Simulation summary

RPBE//rev-vdW-DF2 predicts that IrB in Cmcm, No. 63 (remark: not checked against measurements) has a harmonic enthalpy of formation at 298 K of -0.243 eV/atom.

optB88-vdW//rev-vdW-DF2 predicts that TaI5 in Pnma (remark: not checked against measurements) has a harmonic enthalpy of formation at 298 K (from solid Ta and I2 gas at 1 bar) of -0.839 eV/atom.